1. Ti5Ru6As in Immm, (001) surface, 12.9 Å film: hybrid DFT (HSE06) density of states within about 0.2 eV of the Fermi level 0.428 states/eV per atom
2. K2CaSn2S4 in C2/m, (010) surface, 6.0 Å film: hybrid DFT (HSE06) mean distance to the nearest neighbour 2.631 Å, distance between the film's outermost nuclei 4.995 Å, shortest distance between two atoms 2.411 Å
3. tetragonal Ga6PAs5 in P-4m2, No. 115, neutral point defect P_As (site 2 of 3), 24-atom cell, from the pure elements: MACE-MPA-0 (machine-learned potential) defect formation energy -0.18 eV
4. rhombohedral AlRhCa2 in R3m, No. 160, (11-20) facet, 6.3 Å film: DFT (r2SCAN) surface energy 0.91 J/m²
5. Ta3Zn2N in P4132, Hf substituting for Ta, 1 in 12: DFT-PBEsol substitution energy -0.23 eV
6. orthorhombic GaNi5FeMn in Amm2, No. 38: PET-OMat-S (machine-learned potential) energy of formation -0.14 eV per atom
7. Hf3TiN4 in P4/mmm, neutral N vacancy (next to 2 Hf and 4 Ti), 32-atom cell: HSE12s density of states within about 0.4 eV of the Fermi level 0.286 states/eV per atom
8. orthorhombic Ga3NP2 in Imm2, No. 44, (0 1 0) facet, 5.5 Å film: DFT (r2SCAN) surface energy 1.06 J/m²
9. trigonal AuPt2Sr6 in P-31m, No. 162, (11-20) facet, 11.1 Å film: SOGGA work function 2.57 eV
10. trigonal Sn2Zn2CaSr in P3m1, No. 156, (11-20) facet, 4.7 Å film: vdW-DF2 ionization potential 2.69 eV
11. Mg2CeNi9 in R-3m, Fe substituting for Ni (site 1 of 3), 1 in 36: SOGGA density of states within about 0.4 eV of the Fermi level 1.159 states/eV per atom, spin polarisation near the Fermi level -15.09 %, largest spin moment on one atom 2.382 μB
12. NbW4 in C2/m, (110) surface, 4.2 Å film: hybrid DFT (HSE06) density of states within about 0.2 eV of the Fermi level 0.656 states/eV per atom